With ωB97M-V/SMD//B3LYP-D4, we obtain for the third intermediate in the aqueous cleavage of the Hf-O bond of Hf(OH)3-OHf(OH)3 (a cluster model of HfO2) by two HF (3 further explicit waters, etchant at 1 mol/L, its parts already together, a path on which the metal first binds the new group; at this point: with the bond whole and a new group other than water on the metal) a Hf-O Wiberg bond order (bond to the leaving group) of 0.20, a q_IAO(central Hf) of 1.80 e and a q_IAO(leaving O) of -0.68 e.